Calculated properties

| formula | space group | system | method | volume [Å³/atom] |
|---|---|---|---|---|
| TaLaBa2O6 | P4/mmm | - | PBE | 17.0 |
| Zn2CdSSe2 | P3m1 | pressure: 1 GPa | PBEsol | 22.8 |
| HgZn5STe5 | Cm | - | PBE | 29.3 |
| Al3P2As | P3m1 | +1.5% uniaxial strain parallel to [0001] | PBEsol | 21.4 |